Simulation summary

crystal  case  functional  remark  core-level N 1s binding-energy shift (relative to N bonded to 2 C and Mo in gaseous Mo(NtBu)2(NMe2)2) [eV]  initial-state part of the N 1s shift (relative to N bonded to 2 C and Mo in gaseous Mo(NtBu)2(NMe2)2) [eV]  final-state (screening) part of the N 1s shift (relative to N bonded to 2 C and Mo in gaseous Mo(NtBu)2(NMe2)2) [eV]
α-cristobalite SiO2(101) with 4.9 single silanols per nm²  N atom (in C12H31MoN4; bonded to 2 C and Mo; N-C 1.45 Å, N-Mo 1.97 Å) of the adsorbed product of the step O-H* + Mo(NtBu)2(NMe2)2 → O-Mo(NtBu)(NHtBu)(NMe2)2*, coverage 0.61 per nm²  r²SCAN ΔSCF on r²SCAN+rVV10 geometries  not checked against measurements; the product may have lower forms  0.33  1.08  -0.75